Simulation summary

MoCl2 (molybdenum(II) chloride) (C2/m)
functional: r2SCAN+D4
maximum local magnetic moment: 0.69 Bohr magnetons
J_s: 0.00 T
FM stabilisation energy against the most favourable competing order: -90 meV per magnetic atom